ωB97X-D3(BJ) predicts that gaseous WCl5(py)⁺ (singlet, cation of: pentachloro(pyridine)tungsten) has a W partial atomic charge (Hirshfeld) of 0.62 e, a lowest Cl Hirshfeld atomic charge of -0.01 e, a most positive Cl net atomic charge by Hirshfeld partitioning of 0.06 e and a Hirshfeld charge of the py ligand of 0.37 e.